{"formula": "Cd1 Sc2 Si2", "sg": "P4/mbm", "xc": "DFT-PBEsol", "lowest optical phonon frequency at Γ (imaginary shown as negative) [1/cm]": 69.81, "phonon contribution to the basal-plane electrical resistivity at 300 K [μΩ cm]": 25.27, "phonon-limited resistivity along the c axis at 300 K [μΩ cm]": 27.21, "electron-phonon mass enhancement parameter λ": 0.208, "electronic mean free path ℓ at 300 K [nm]": 10.37}
{"formula": "Fe3SnAl2", "sg": "P4/mmm", "xc": "hybrid DFT (HSE06)", "remark": "doubtful", "C11 [GPa]": 105.2, "C12 [GPa]": 83.16, "C13 [GPa]": 57.22, "C33 [GPa]": 79.52, "C44 [GPa]": -233.3}
{"formula": "Ca2 N6 Sr1 Zr3", "sg": "C2/m", "xc": "DFT (LDA)", "remark": "doubtful: it includes the strain energy of another functional's geometry", "formation energy [eV atom⁻¹]": -1.83}
{"formula": "RaSrBr4", "sg": "R-3m", "case": "+1% biaxial strain in the (0001) plane", "xc": "hybrid DFT (HSE06)", "theoretical energy gap [eV]": 5.21}
{"formula": "Se2 Tl1 Y1", "sg": "P63/mmc", "case": "-2% (0001) biaxial strain", "xc": "PET-OMat-S (machine-learned potential)", "energy relative to the unstrained structure [meV atom⁻¹]": 5.585, "average of the two in-plane principal stresses (tension taken as positive) [GPa]": -1.558}
{"formula": "Ac1 Cu1 O1 Te1", "sg": "P4/nmm", "case": "+2% (001) biaxial strain", "xc": "DD-RSH-CAM", "theoretical energy gap [eV]": 2.61}
{"formula": "Hf1 La1 O6 Sb1", "sg": "P312", "xc": "PET-MAD-S 1.6 (machine-learned potential)", "lowest optical phonon frequency at Γ (imaginary shown as negative) [1/cm]": 101.7, "mean κ_lat (T = 300 K) [W m⁻¹ K⁻¹]": 6.135, "lattice thermal conductivity perpendicular to the c axis at 300 K [W m⁻¹ K⁻¹]": 6.830, "lattice thermal conductivity in the c direction at 300 K [W m⁻¹ K⁻¹]": 4.745, "lattice thermal conductivity (κ_xx + κ_yy + κ_zz)/3 at 300 K with one isotope per element [W m⁻¹ K⁻¹]": 6.150}
{"formula": "Cr1 F6", "sg": "R-3", "case": "pressurized to 1 GPa", "xc": "hybrid DFT (HSE06)", "theoretical lowest direct band-gap energy E_dir [eV]": 3.428}
{"formula": "Hf1 Si2 Ti1", "sg": "Pmn21", "xc": "DFT-PBEsol", "atomic volume [Å^3/atom]": 15.6}
{"formula": "CsNbCl6", "sg": "R-3", "case": "at 4 GPa", "xc": "hybrid DFT (HSE06)", "theoretical energy gap [eV]": 3.30}
{"formula": "Zr2Ti2PbAs", "sg": "I4mm", "xc": "DFT (r2SCAN)", "remark": "without LO-TO splitting", "top zone-centre optical mode [1/cm]": 312}
{"formula": "La1 Pd1 Sb1", "sg": "F-43m", "xc": "PET-OMat-S (machine-learned potential)", "lowest optical phonon frequency at Γ (imaginary shown as negative) [1/cm]": 103.9}